Computed values

Co1 Cr1 Fe2 (I-4m2, #119)
functional: vdW-DF2
N(E) within ~0.4 eV of EF: 1.361 states/eV per atom
spin polarisation in the vicinity of the Fermi level: -6.52 %
largest local spin magnetic moment μ_spin: 0.571 μB

Fe1 Ir1 Ti2 (Fm-3m, #225)
functional: DFT-PBEsol
N(E) within ~0.4 eV of EF: 0.682 states/eV per atom
spin polarisation in the vicinity of the Fermi level: 44.11 %
largest local spin magnetic moment μ_spin: 1.133 μB
E_MCA (positive: easy axis, negative: easy plane): 0.000 meV/atom
magnetocrystalline anisotropy constant K (K > 0 for an easy axis): 0.000 MJ/m³
local orbital moment on the most magnetic species: 0.007 μB

MgZnPd6Cu4 (P-3m1), 2 + 2 superlattice
functional: DFT (r2SCAN)
N(E) within ~0.4 eV of EF: 0.236 states/eV per atom

zinc-blende CoN
functional: DFT-PBEsol
N(E) within ~0.4 eV of EF: 0.702 states/eV per atom

Nb2MoRu4Ag (P4/mmm)
functional: rSCAN
N(E) within ~0.4 eV of EF: 0.779 states/eV per atom

Ga2 Ge1 Te1 (R-3m, #166)
functional: DFT (r2SCAN)
N(E) within ~0.4 eV of EF: 0.450 states/eV per atom

Ag1 Au1 Co2 Cu2 Sn2 (Pmmm, #47), superlattice with 1/1 periodicity
functional: HISS
N(E) within ~0.4 eV of EF: 0.338 states/eV per atom

C2 Hf2 Nb2 S1 Se1 (P3m1, #156), superlattice with 2/2 periodicity
functional: r²SCAN+rVV10
N(E) within ~0.4 eV of EF: 0.330 states/eV per atom